Simulation summary

amorphous InGaZnO4 of low density (5.24 g/cm³), O atom (bonded to 1 In and 2 Ga; 2.97 Å from the defect) at an O vacancy holding two H (charge +2; as one H on metal and a hydroxyl; the missing O was bonded to 2 Ga and 1 Zn; nearest metals Ga at 1.7 Å, Ga at 1.9 Å, In at 4.0 Å, Ga at 4.0 Å and Zn at 4.2 Å) by HSE06 on r²SCAN geometries (remark: such values missed their lab check; a learned potential made the glass) => ¹⁷O quadrupole coupling C_Q (eQV_zz/h) 5.12 MHz